First-principles data

EAM (force field) run on gamma-nickel, (110) facet, 12.2 Å thick film finished: specific surface energy = 1.98 J/m²; vs observed: Ni (Fm-3m): mean surface energy 1.9 J/m²
r²SCAN run on B2 YAl finished: electronic density of states near the Fermi level (within about 0.2 eV) = 0.329 states/eV per atom, mean magnitude of the group velocity on the Fermi surface = 6.075 10⁵ m/s
r²SCAN run on tetragonal Pd3CuZn2 in P4/mmm finished: lattice parameter a = 3.044 Å, lattice constant c = 8.880 Å
LDA run on orthorhombic CaMgGe in Pnma, (001) facet, 4.1 Å thick film finished: calculated min. direct gap = 0.494 eV
vdW-DF3-opt1 run on rhombohedral In3Se in R-3m, (11-20) facet, 3.9 Å thick film finished: calculated band-gap energy = 0.00 eV
HSE06 run on monoclinic plumbic oxide (PbO2) in C2/m, (100) facet, 7.8 Å thick film finished: CBM depth below vacuum = 7.10 eV
HSE06 run on Ga2Al3P4As in Imm2, (010) surface, 7.8 Å film finished: specific surface energy = 0.88 J/m²
HSE06 run on hexagonal Zr6RuSe2 in P-62m finished: Debye temperature from elastic constants = 366.1 K
PBEsol run on orthorhombic Fe7Co in Pmmm finished: lattice parameter a = 2.790 Å, lattice parameter b = 3.949 Å, lattice constant c = 7.924 Å
PBEsol run on tetragonal Sc5PdNi4 in P4/mmm finished: formation enthalpy = -0.57 eV atom⁻¹
SCAN+rVV10 run on trigonal Hf3VC2As2 in P3m1, neutral Hf monovacancy (v(Hf)) (site 1 of 3), 32-atom host supercell finished: electronic density of states near the Fermi level (within about 0.4 eV) = 0.460 states/eV per atom
OFR2 run on tetragonal Hf2Ga5 in P4/mbm, (100) facet, 14.0 Å thick film (remark: doubtful: it includes the strain energy of another functional's geometry) finished: specific surface energy = 1.57 J/m²